First-principles data

InGa₂AlO₆ in Cm was studied in MACE-MPA-0 (machine-learned potential), where its polycrystalline transverse sound velocity equals 3.447 km/s and its Debye temperature from elastic wave velocities equals 506.7 K.